DFT results

Within r2SCAN-D4//ωB97X-D3(BJ), the gas-phase dissociative ionization e⁻ + Pt(MeCp)Me → PtMe⁺ + MeCp + 2 e⁻ (remark: not checked against measurements; a ground state's spin is unsure; lacks the spin-orbit correction) is found to have a thermochemical threshold energy at 0 K of 11.56 eV.
Within PBEsol on HSE06 geometries, a silicon–oxygen defect pair (Si_{In}–O_{i}) in bixbyite In2O3 (Ia-3) (charge 0, spin 1/2, on the In site with 6 O at a mean 2.19 Å, about C1 symmetry, nucleus: O with 3 In at 2.07 to 2.25 Å and 1 O at 2.09 Å, part of the defect and with the most spin) (remark: this charge is never the stable one) is found to have an isotropic ¹⁷O hyperfine coupling a of -37.1 MHz, an axial ¹⁷O hyperfine coupling b (A∥ = a + 2b) of -91.7 MHz, a quadrupole coupling eQVzz/h of ¹⁷O of -5.75 MHz and a net spin on the atom (in its Voronoi cell) of 0.583 electrons.
Within ωB97M-V/C-PCM//B3LYP-D4, Si-C cleavage by HF(aq) in Si(CH2SiH3)2(OH)-CH2SiH3 (cluster model for SiC or SiCO) (3 further explicit waters, etchant at 1 mol/L, dissociative path) (remark: this method missed its lab check; no saddle was found, so a constrained structure stands in for it) is found to have a Gibbs energy of the third transition state relative to the separated reactants (Si-F forms and 3 H transfers, 25 °C) of 134.2 kJ/mol.
Within LDA, ytterbium-doped GaN, rocksalt phase, doping level 33.3% of cation sites (stress-free, one quasi-random Ga32Yb16N48 cell) (remark: the same calculation in r2SCAN+rVV10 missed its lab check) is found to have an energy relative to the wurtzite phase of 377.8 meV per formula unit.
The reaction Si-H + H2O → Si-OH + H2 of one molecule with one Si-H bond in hydrogenated silicon nitride glass (SiN:H, H atomic fraction 20%) represented by Si44N62H26 (at one 1.48 Å bond picked as typical, with the attacked Si bonded to H at 1.48, N at 1.73, N at 1.74 and N at 1.81 Å, and the leaving H to 1 Si) was studied in r2SCAN+rVV10 (remark: not checked against measurements; the glass is a bond-switching model), where its energy of the molecule beside the bond before it reacts (relative to the free gas and the empty glass) equals -0.69 eV.
The reaction Si-O + H2 → Si-H + H-O of one molecule with one Si-O bond in OSG network (SiCOH) of composition Si30C10O55H30 with a third as many CH3 groups as silicon atoms (at one 1.63 Å bond picked for a low transition state, with the attacked Si bonded to 4 O, and the leaving O to 2 Si at an angle of 126° to the bond, with the molecule beside it, before it reacts) was studied in r2SCAN+rVV10 (remark: the glass is a bond-switching model), where its distance from the attacked Si to the leaving O equals 1.63 Å, its distance from the attacked Si to the molecule's attacking H equals 5.15 Å, its distance from the molecule's attacking H to the transferred H equals 0.75 Å and its distance from the leaving O to the transferred H equals 4.52 Å.
Ti(CH3) adsorbed on Al-terminated Al3Ti(110) was studied in rev-vdW-DF2 (remark: this method missed its lab check), where its formation energy (against Ti(s), CH4(g) and H2(g)) equals 0.72 eV.
Within r2SCAN+rVV10, a 5-layer stack of WSe2 in AbA BaB AcA CaC AcA stacking (sites lettered from the bottom, anions in capitals) (remark: not checked against measurements) is found to have a conduction band minimum relative to the vacuum above (at 0.53 of the way from Γ to K) of -3.858 eV, a share of the conduction band minimum on layer 1 from the bottom of 15 %, a share of the conduction band minimum on layer 2 from the bottom of 31 %, a share of the conduction band minimum on layer 3 from the bottom of 27 %, a share of the conduction band minimum on layer 4 from the bottom of 20 % and a share of the conduction band minimum on layer 5 from the bottom of 7 %.
C on Al's site next to C on Al's site in α-Al2O3 (R-3c) (charge -4, C1 symmetry, local vibrational mode: the highest of 5, shared by the defect's C and C) was studied in RPBE at r2SCAN's lattice (remark: its lab check passed, but had no case like this), where its harmonic wavenumber equals 1823 cm-1.
Within r2SCAN with semicore states, the 36 Ga atoms in amorphous In-Ga mixed oxide with a molar In-to-Ga ratio of 1:1 (defect-free, quenched sample 2) (remark: such values missed their lab check; a learned potential made the glass) is found to have a mean size of the quadrupole coupling C_Q of ⁷¹Ga (over all) of 18.9 MHz, a mean size of the quadrupole coupling C_Q of ⁷¹Ga (over the 16 bonded to 4 O) of 18.6 MHz and a mean size of the quadrupole coupling C_Q of ⁷¹Ga (over the 19 bonded to 5 O) of 19.8 MHz.
Within RPBE on r2SCAN+rVV10 geometries, Li adatom on free-standing 1H-MoS2 monolayer with a MoS_6 vacancy, one Mo removed with all six nearest S (remark: not checked against measurements; the empty opening is metastable; leaving the opening costs more) is found to have a barrier to pass through the sheet from where it lands of 0.06 eV.
Within rev-vdW-DF2, the surface reaction SiH2N(CH3)2(a) → SiHN(CH3)2(a) + H(a) on the Si termination of TiSi(210) (unit cell axes b < c < a) (remark: this method missed its lab check) is found to have an activation barrier from the adsorbed reactant of 0.29 eV.